DFT results

According to OFR2, a neutral W vacancy (site 1 of 3) in ordered Ta0.5Nb0.5W3 [P4/mmm, No. 123] (32-atom cell) has a density of states within about 0.4 eV of the Fermi energy of 0.601 states/eV per atom.

At the EV93 level, a Si substitutional on Ru in orthorhombic RuB2 (25% Si) shows a density of states within about 0.4 eV of the Fermi energy of 0.335 states/eV per atom.

According to r2SCAN+rVV10, neutral antisite Pd on the Si sublattice in Pd4Ni2Ge2Si [Amm2, No. 38] (36-atom cell) has a density of states within about 0.4 eV of the Fermi energy of 0.425 states/eV per atom.

At the r2SCAN+D4 level, BaSr2Ag6 [P6/mmm, No. 191] shows a density of states within about 0.4 eV of the Fermi energy of 0.389 states/eV per atom.

According to rSCAN, a neutral N interstitial in ZrTiCSe [P-6m2] (32-atom cell) has a density of states within about 0.4 eV of the Fermi energy of 0.304 states/eV per atom.

According to HSE, a neutral Mg vacancy (10-fold site) in Mg3La4Co2 [P2/m] (36-atom cell) has a density of states within about 0.4 eV of the Fermi energy of 0.701 states/eV per atom.

At the r²SCAN level, Pt3Ir2Al [Cmmm, No. 65] shows a density of states within about 0.4 eV of the Fermi energy of 0.967 states/eV per atom.

At the GAM level, HfZrSn [Pnma, No. 62] shows a density of states within about 0.4 eV of the Fermi energy of 0.785 states/eV per atom.